Calculated properties

Compound & System & Theory & Remark & Shortest distance from the molecule's Hf to the surface's Cu [Å] & Shortest distance from the molecule's C to the surface's Cu [Å] & Shortest distance from the molecule's N to the surface's Cu [Å] & Elongation of the molecule's most stretched Hf-C bond on adsorption [%] & Net Bader charge of the adsorbed molecule [e] \\
\hline
bare Cu(100) surface & (cyclopentadienyl)tris(dimethylamido)hafnium adsorbed, 1.01 nm² surface unit cell & r²SCAN+rVV10 & crowded by its periodic images; the adsorbed molecule has a nearly broken bond & 2.77 & 2.15 & 2.24 & 119 & -0.01 \\